Calculated properties

HfW₂SiC₄ (P3m1, #156); DFT-PBEsol; density of states within about 0.2 eV of the Fermi level: 0.228 states/eV per atom; shear modulus (Hill average): 48.57 GPa; Young's modulus (Hill average): 135.5 GPa; elastic constant C11: 294.1 GPa; elastic constant C12: 178.5 GPa; elastic constant C13: 181.2 GPa
Na₃Mg₂BiO₆ (C2/m, #12); DFT (LDA); formation energy: -1.97 eV/atom
Cu2InGaSe3S (P1); rMGGAC; mean electron effective mass: 0.14 m_e
MgCdC2N4 (R-3m), 1 + 1 superlattice; PET-OMat-S (machine-learned potential); formation energy: -0.34 eV/atom
ZnY₂ScN (P4/mmm, #123); DFT-PBEsol; elastic constant C33: 188.2 GPa; elastic constant C44: 62.37 GPa; Drude plasma energy (mean over directions): 2.673 eV; Drude plasma energy (in the basal plane): 2.703 eV; Drude plasma energy (along c): 2.612 eV; resistivity times mean free path, ρλ (mean over directions): 16.87 10⁻¹⁶ Ω m²
LaPtAs (I4₁md, #109); DFT-PBEsol; volume: 22.1 Å³/atom
La₂OSe₂ (Ibam, #72); hybrid DFT (HSE06); calculated band gap: 1.48 eV
Sc₂GaAlN₄ (P4/mmm, #123), at p = 1.5 GPa; DFT (LDA); calculated band gap: 0.29 eV